YRhSe (space group F-43m) was studied in SCAN+rVV10, where its energy of formation equals -1.2 eV per atom.
ordered W<sub>0.5</sub>Mo<sub>0.5</sub>Pt (space group Pmm2) was studied in DFT (LDA) (remark: doubtful: it includes the strain energy of another functional's geometry), where its energy of formation equals -0.3 eV per atom.
Within DFT-PBEsol, CaMgTl<sub>2</sub> (space group Fm-3m) is found to have an energy of formation of -0.3 eV per atom.
BaAgGaGe<sub>2</sub> (space group I-4m2) was studied in PET-MAD-S 1.6 (machine-learned potential), where its energy of formation equals -0.4 eV per atom.
CaZn<sub>4</sub>SeTe<sub>4</sub> (space group Imm2) was studied in DFT-r2SCAN, where its energy of formation equals -0.8 eV per atom.
YAgGa (space group P6<sub>3</sub>/mmc) was studied in DFT-PBEsol, where its energy of formation equals -0.5 eV per atom.
Within DFT-HSE06, SrZrF6 (space group Fm-3m) is found to have an energy of formation of -4.0 eV per atom.
ZrCo<sub>3</sub>Si<sub>2</sub> (space group P6/mmm) was studied in RPA@r2SCAN (remark: doubtful: it includes the strain energy of another functional's geometry), where its energy of formation equals -0.6 eV per atom.
TaZrCGe (space group P-6m2) was studied in DFT-PBEsol, where its energy of formation equals -0.7 eV per atom.
As measured, Sr3P2 (phase not stated) has a formation enthalpy of -152 kcal/mol (298 K). Sr<sub>3</sub>P<sub>2</sub> (space group C2/m) was studied in BLYP (remark: doubtful: it includes the strain energy of another functional's geometry), where its energy of formation equals -1.3 eV per atom.
La<sub>4</sub>Ni<sub>3</sub>Ir (space group Pm) was studied in PET-OMat-S (machine-learned potential), where its energy of formation equals -0.4 eV per atom.
PrRhSi (space group P4/nmm) was studied in PET-OMat-S (machine-learned potential), where its energy of formation equals -0.9 eV per atom.
PbZn3Te2Se2 (space group Cmm2) was studied in DFT-PBEsol, where its energy of formation equals -0.4 eV per atom.
Within PET-MAD-S 1.6 (machine-learned potential), YRuGe<sub>3</sub> (space group I4mm) is found to have an energy of formation of -0.5 eV per atom.
Within DFT-HSE06, ZrTi3Si2Ge2 (space group Pm) (remark: doubtful: it includes the strain energy of another functional's geometry) is found to have an energy of formation of -0.8 eV per atom.
Within r2SCAN+D4, CuZn<sub>2</sub>AlTe<sub>4</sub> (space group I-42m) is found to have an energy of formation of -0.5 eV per atom.
Within DFT-HSE06, Rb<sub>2</sub>PbI<sub>4</sub> (space group C2/m) is found to have an energy of formation of -1.3 eV per atom.
Within DFT-r2SCAN, AuPd2Sn2Sb (space group R-3m) is found to have an energy of formation of -0.2 eV per atom.
ordered In<sub>0.5</sub>Ga<sub>1.5</sub>Sb (space group P-3m1) was studied in rSCAN, where its energy of formation equals 0.1 eV per atom.
Zr<sub>3</sub>MoW<sub>2</sub>Si<sub>3</sub> (space group Amm2) was studied in PET-OMat-S (machine-learned potential), where its energy of formation equals -0.6 eV per atom.
SrGeSn2O6 (space group Imm2) was studied in DFT-HSE06, where its energy of formation equals -1.8 eV per atom.
Within vdW-DF-cx, CaAu<sub>2</sub>In (space group P4/mmm) is found to have an energy of formation of -0.6 eV per atom.
Ti<sub>3</sub>Ni<sub>3</sub>InGa<sub>2</sub> (space group Amm2) was studied in DFT-PBEsol, where its energy of formation equals -0.5 eV per atom.
Ni<sub>2</sub>AgAu (space group P2/m) was studied in DFT (LDA), where its energy of formation equals 0.2 eV per atom.